Computed values

When phenanthrene (C14H10) (under 1.5 GPa pressure) is calculated with MACE-MPA-0+D3(BJ) (machine-learned potential) (remark: doubtful: it relaxed to a cell whose proportions differ from the given one's by over 8%), the lowest optical phonon frequency at Γ (imaginary shown as negative) is 49.16 cm-1.

We ran SevenNet-0 (machine-learned potential) on Na4Ta3NbO12 (space group Im-3m) and found that its lowest optical phonon frequency at Γ (imaginary shown as negative) is -110.8 cm-1.